surface reaction CH$_{3}$OH* + O* ⟶ CH$_{3}$O* + OH* on the Ru(10$\bar{1}$1) slab / rev-vdW-DF2 (remark: not checked against measurements) / reaction energy (each species adsorbed separately): -0.36 eV
loss of one I atom from adsorbed MoOI$_{2}$ to the Mo(321) surface, leaving MoOI* and I* / r2SCAN+rVV10//rev-vdW-DF2 (remark: this method puts whole depositions too far uphill; a bond is so stretched that an adsorbate may be little more than its pieces) / reaction energy (each species adsorbed separately): -0.34 eV